First-principles data

At the HSE06+D3 level, Ag2CdSiTe4 in I-4 shows a theoretical direct gap Eg^dir of 1.64 eV, a theoretical Eg^SOC of 1.40 eV, a density of 6.00 g cm⁻³ and a decomposition energy (negative if stable) of 11 meV/atom.

At the r2SCAN+U level, β-NiC2O4 shows a site magnetic moment (max.) of 1.70 μB, a μ_0M_s of 0.00 T and an energy by which FM order is favored over the best competing order of -18 meV per magnetic atom.